DFT results

rev-vdW-DF2 predicts that BBB* dissociation to B2* + B* at the (110) surface of molybdenum (remark: this method missed its lab check; a much lower path may exist) has a forward activation barrier from the adsorbed reactant of 1.25 eV.